Simulation summary

A15 Ta3Au (Pm-3n), (111) surface by r2SCAN meta-GGA (remark: on (111), nearest to Au and Ta) -> energy barrier for H₂ dissociation from the molecularly adsorbed state (r²SCAN) 0.25 eV, r2SCAN transition-state energy for H₂ dissociation -0.28 eV
Pr₂ZnBi₄ (001) surface (No. 115) by r2SCAN meta-GGA (remark: on the Pr side of (001), next to Bi and Pr) -> energy barrier for H₂ dissociation from the molecularly adsorbed state (r²SCAN) 1.37 eV, DFT-r2SCAN reaction barrier for H₂ dissociation starting from the free molecule and clean surface 1.276 eV, r2SCAN transition-state energy for H₂ dissociation 1.28 eV
Bi3Ir3O11 (Pn-3), (100) surface by r2SCAN meta-GGA (remark: on (100), next to Ir) -> energy barrier for H₂ dissociation from the molecularly adsorbed state (r²SCAN) 0.31 eV, r2SCAN transition-state energy for H₂ dissociation -0.48 eV
AlB2-type zirconium diboride (101̄1) surface by r2SCAN meta-GGA (remark: on (10−11), next to B and Zr) -> energy barrier for H₂ dissociation from the molecularly adsorbed state (r²SCAN) 0.33 eV, DFT-r2SCAN reaction barrier for H₂ dissociation starting from the free molecule and clean surface 0.014 eV, dissociative chemisorption energy of H₂ with fragments on neighbouring sites at the r²SCAN level -0.88 eV, r2SCAN transition-state energy for H₂ dissociation 0.01 eV